Calculated properties

| formula | space group | case | theory | calculated bandgap energy [eV] |
|---|---|---|---|---|
| Cd3Se2Te | No. 156 | (0001)-plane biaxial strain: -1.5% | HSE | 0.91 |
| NbVN2 | No. 44 | under uniaxial strain of -1.2% in the [001] direction | HSE12s | 0.00 |
| YMn2SiP | I4mm | - | r²SCAN+rVV10 | 0.00 |
| Ru2RhAl3 | No. 65 | - | PBEsol+DMFT | 0.00 |
| HgZn4Se2Te3 | No. 160 | uniaxial [11-20] strain of +2.4%, laterally clamped | HSE | 0.59 |
| InGaSe2 | No. 156 | pressurized to 0.5 GPa | DD-PBE0 | 1.27 |
| SrCaNI | No. 164 | ε_biax = -1.5% in the (0001) plane, all other strains zero | GGA-PBEsol | 1.98 |
| CaMg3Sb2N6 | No. 1 | - | HISS+SOC | 3.42 |
| RbTlGeCl5Br | No. 44 | - | LAK | 2.39 |
| K6OTe2 | No. 225 | - | GW (G0W0 from HSE06) | 2.78 |
| POF | No. 33 | - | rVV10 | 3.43 |
| In7Zn2 | No. 162 | using the In7Pb2 cell parameters | HSE12s | 0.00 |
| WMoAl2 | No. 65 | - | HSE12 | 0.00 |
| Ba6Bi3IBr2 | No. 12 | using the Sr6Bi3IBr2 cell parameters | AM05 | 0.46 |
| BaSrAgBi | F-43m | at 2 GPa | HSE | 0.21 |
| Pb2TiF8 | No. 12 | using the Sn2TiF8 cell parameters | vdW-DF-cx | 2.90 |